Calculated properties

r2SCAN+rVV10 run on vacuum-separated ZrO2 (-111) slab containing 3 cation layers and constructed from the monoclinic structure (space group P21/c), nothing adsorbed on either face (remark: not checked against measurements; the k-mesh can miss a band edge) finished: ionization energy averaged over both surfaces = 6.84 eV, electron affinity averaged over both surfaces = 2.73 eV, calculated electronic band gap (counting any surface states) = 4.1 eV
r2SCAN+rVV10 run on a free-standing (110) film of 8 cation layers cut from monoclinic (P21/c) HfO2, at +3% biaxial strain, bare (remark: the same calculation in HSE06 missed its lab check; the k-mesh can miss a band edge) finished: IE from the bulk valence band edge (two-face mean) = 6.14 eV
one-shot HSE06 on r2SCAN+rVV10 orbitals and geometries run on freestanding (001)-oriented Hf0.5Zr0.5O2 thin film 6 cation layers thick, cut from the ferroelectric orthorhombic Pca2_1 phase, polar axis c, Hf and Zr in alternate planes, 1×2 cell, with 2 × (OH⁻ added on the positive face and H⁺ added on the negative face), doped with 2 N for O and 1 O vacancy per 53 Å² cell, dopants in the outermost cation layer at the polarization's positive face (remark: not checked against measurements; includes a lasting rearrangement of the host; sensitive to the arrangement of H; the k-mesh can miss a band edge) finished: ionization potential of the positively poled surface = 7.54 eV, VBM depth below the vacuum level of the negative polar face = 6.22 eV, electron affinity (EA) on the face with positive polarisation charge = 2.72 eV, electron affinity χ of the negatively poled surface = 1.40 eV, calculated electronic band gap (counting any surface states) = 4.8 eV